Simulation summary

r2SCAN+rVV10 gives ZrNBr (space group Pmmn) (remark: or more) a largest principal value of the conduction-band effective mass tensor of 50 m₀. r²SCAN predicts that potassium lead oxide (K₂PbO₃) (space group Cmc2₁) has an ε∞ (r2SCAN) of 3.45.